Crystal; Symmetry; System; Theory; Result
WReS3Te; P3m1, trigonal; -; r2SCAN+rVV10; "near-Fermi-level density of states (DOS, window half-width ≈ 0.2 eV) 0.295 states/eV per atom; spin polarization around the Fermi energy 53.52 %; highest spin magnetic moment among all atomic sites 0.682 Bohr magnetons"
L12 Ag3Au; Pm-3m, cubic; -; LDA; "near-Fermi-level density of states (DOS, window half-width ≈ 0.2 eV) 0.256 states/eV per atom; ⟨v_F⟩ 10.82 10⁵ m/s; modulus of rigidity (Hill average) 38.70 GPa; Young's modulus (Voigt–Reuss–Hill average) 107.0 GPa; elastic modulus C11 180.7 GPa; elastic modulus C12 138.2 GPa"
Ir2Pd; I4/mmm, tetragonal; -0.8% biaxial strain in the (001) plane; SCAN; "near-Fermi-level density of states (DOS, window half-width ≈ 0.2 eV) 1.092 states/eV per atom; ⟨v_F⟩ 4.429 10⁵ m/s; E_strained − E_unstrained 2.961 meV per atom; average in-plane stress (tensile positive) -4.199 GPa"
In2Te3; -; sheet, -2% biaxial strain in its plane; SCAN; near-Fermi-level density of states (DOS, window half-width ≈ 0.2 eV) 0.353 states/eV per atom
NbWS4; Cmmm, orthorhombic; -; PBEsol; near-Fermi-level density of states (DOS, window half-width ≈ 0.2 eV) 0.623 states/eV per atom
Gd2AuSn4; P-4m2, tetragonal; +2.4% uniaxial strain along [100], other dimensions held; PBEsol; "near-Fermi-level density of states (DOS, window half-width ≈ 0.2 eV) 0.553 states/eV per atom; spin polarization around the Fermi energy -22.37 %; highest spin magnetic moment among all atomic sites 6.794 Bohr magnetons; E_strained − E_unstrained 4.121 meV per atom; σ_uniaxial (tensile > 0) 2.263 GPa"
CrNbS4; Cmmm; -2.25% biaxial strain in the (001) plane, other dimensions held; PBEsol; "near-Fermi-level density of states (DOS, window half-width ≈ 0.2 eV) 0.532 states/eV per atom; spin polarization around the Fermi energy 15.85 %; highest spin magnetic moment among all atomic sites 2.060 Bohr magnetons; E_strained − E_unstrained 15.74 meV per atom; average in-plane stress (tensile positive) -6.242 GPa"
VMo3SeTe7; -; freestanding sheet; PBE+D3(BJ); near-Fermi-level density of states (DOS, window half-width ≈ 0.2 eV) 0.361 states/eV per atom
LaAg2; Imma; on the lattice of LaZn2; r2SCAN; near-Fermi-level density of states (DOS, window half-width ≈ 0.2 eV) 0.673 states/eV per atom
ordered Sn0.1Ge0.9; Imm2, orthorhombic; at 4 GPa; GFN1-xTB (tight binding); near-Fermi-level density of states (DOS, window half-width ≈ 0.2 eV) 0.038 states/eV per atom
WMoGe2Si2; P4mm, tetragonal; -; PBEsol; near-Fermi-level density of states (DOS, window half-width ≈ 0.2 eV) 0.148 states/eV per atom
Hf2VN3; P-3m1, trigonal; on the lattice of Hf2ZrN3; PBE; near-Fermi-level density of states (DOS, window half-width ≈ 0.2 eV) 0.539 states/eV per atom